1. ordered CuGa0.5Al0.5O2 (P-3m1, #164), Si atom occupying a Ga lattice site, site fraction 1/4: MACE-MPA-0 (machine-learned potential) substitution energy E_sub -1.45 eV
2. TaNbS4 (P-3m1), Br substituting for S (site 1 of 4), 12.5% Br: PBE+D3(BJ) electronic DOS in a window of about ±0.4 eV centered on the Fermi energy 0.493 states/eV per atom
3. SnGeSi4 (Cm): PET-OMAD-S (machine-learned potential) elastic Debye temperature θ_D 373.8 K
4. matlockite-type BaFI (P4/nmm), neutral I vacancy, 24-atom cell: DFT (PBEsol) calculated largest E_g near the Fermi energy 3.107 eV, calculated HOMO-LUMO gap 0.406 eV
5. Ga2AlSbAs2 (P3m1, #156), (11-20)-oriented surface, slab thickness = 4.1 Å: DFT-LDA electron affinity (EA) 3.81 eV
6. BiTeI (P3m1), sheet, 1 layer: PBEsol+D3(BJ) hole effective mass m_h* harmonically averaged over directions 0.774 mₑ
7. Nb3Sn, (111)-oriented slab, t ≈ 7 Å, outermost Sn atoms replaced with Au: DFT (PBE) (remark: doubtful) electronic DOS in a window of about ±0.2 eV centered on the Fermi energy 1.266 states/eV per atom
8. L12 Fe3Pt (Pm-3m), (111) surface, 8.5 Å film: DFT (PBE) workfunction 4.61 eV
9. LaIrP (I41md, #109), (110)-oriented surface, slab thickness = 4.4 Å: r2SCAN meta-GGA specific surface energy 1.12 J m-2
10. Ca2SiCO6 (R32, #155): PBE+D3 volume 13.3 Å^3/atom
11. BiSbSe3 (R3m), neutral Sb vacancy, 35-atom cell: PBE+D3(BJ) mean radial displacement of the defect's first coordination shell (positive outward) 0.042 angstrom, greatest distance moved by any host atom 0.124 angstrom
12. MgZr3, (111)-oriented slab, ~10 Å thick: DFT (PBE) workfunction 4.01 eV
13. rock-salt YbTe, (001)-oriented surface, slab thickness = 9.3 Å: HSE03 (remark: 4f levels left out) electron affinity (EA) 2.86 eV
14. K3MgCd2F9 (P-3m1): HSEsol calculated energy band gap 6.14 eV
15. ScTaO4 (I-4m2): DFT (PBEsol) static ε_r 30.3
16. FeSi-type CrSi, (001)-oriented surface, slab thickness = 11.4 Å: r2SCAN meta-GGA (remark: doubtful) electronic DOS in a window of about ±0.2 eV centered on the Fermi energy 0.939 states/eV per atom
17. Bi2InSbS2Te4, neutral Bi-on-Te antisite (site 4 of 4) in a sheet, periodic cell with 20 atoms: r2SCAN meta-GGA net spin magnetization integrated over the cell 1 Bohr magnetons, maximum atom-resolved spin moment 0.240 Bohr magnetons
18. Au (Fm-3m), (110) surface, 13.2 Å film: DFT (PBE) electronic DOS in a window of about ±0.2 eV centered on the Fermi energy 0.326 states/eV per atom
19. Ti2SnO6 (C222): DFT (PBE) volume 21.4 Å^3/atom
20. TaMoSSe3 (P3m1), P substituting for Se (site 2 of 3), 1 in 12: optB88-vdW electronic DOS in a window of about ±0.4 eV centered on the Fermi energy 0.466 states/eV per atom
21. ordered Hf0.25Ti0.75S2 (P-3m1, #164): PBE+D3(BJ) calculated density 4.249 g/cm^3, mean nearest-neighbor separation 2.430 angstrom, unit-cell parameter a 6.852 angstrom, length of lattice vector c 5.561 angstrom, mean nearest-neighbour (NN) distance of hafnium for a coordination number of 6 2.501 angstrom, mean nearest-neighbour (NN) distance of titanium for a coordination number of 6 2.424 angstrom
22. Hf3TiCN3 (R3m, #160): DFT (PBE) electronic DOS in a window of about ±0.4 eV centered on the Fermi energy 0.306 states/eV per atom
23. 1T-PtSe2 (P-3m1, #164), 2D slab, 3-layer: SCAN electron affinity (EA) 4.70 eV
24. TaMoSe4 (P-6m2, #187), neutral Se-site vacancy (next to 3 Ta), supercell size: 24 atoms, reference: pure elements: optB88-vdW (remark: doubtful: it includes the strain energy of another functional's geometry) E_form 2.52 eV